Calculated properties

r2SCAN+U+rVV10 run on Cl6In2MnSn (space group R-3) finished: sizes of spin moments (with spin-orbit coupling, Mn) = 4.46 μB
r2SCAN+rVV10 run on Cl6GdPu (space group C2) finished: sizes of spin moments (with spin-orbit coupling, Gd) = 6.91 μB, sizes of spin moments (with spin-orbit coupling, Pu) = 4.54 μB, net spin moment (with spin-orbit coupling) = 2.11 μB per formula unit
r2SCAN+rVV10 run on Cl9CuHg2Rb3 (space group P-3m1) finished: sizes of spin moments (with spin-orbit coupling, Cu) = 0.47 μB
r2SCAN+rVV10 run on CuGdRaTe3 (space group Cmcm) finished: sizes of spin moments (with spin-orbit coupling, Gd) = 6.98 μB
r2SCAN+U run on CuF7Sb (space group Imma) finished: sizes of spin moments (with spin-orbit coupling, Cu) = 0.80 μB
r2SCAN+U run on CuHgZnF6 (space group C2/c) finished: sizes of spin moments (with spin-orbit coupling, Cu) = 0.80 μB, net spin moment (with spin-orbit coupling) = 1.00 μB per formula unit
r2SCAN meta-GGA run on Sc6CrSb2 (space group P-62m) finished: sizes of spin moments (with spin-orbit coupling, Cr) = 3.10 μB, net spin moment (with spin-orbit coupling) = 0.87 μB per formula unit
r2SCAN meta-GGA run on Mo2NiPt (space group Pmm2) finished: sizes of spin moments (with spin-orbit coupling, Ni) = 0.23 μB, net spin moment (with spin-orbit coupling) = 0.26 μB per formula unit